First-principles data

| Compound | Symmetry | Functional | CBM effective mass [m_e] |
|---|---|---|---|
| ordered MgTe0.25Se0.75 | R3m | revTPSS | 0.20 |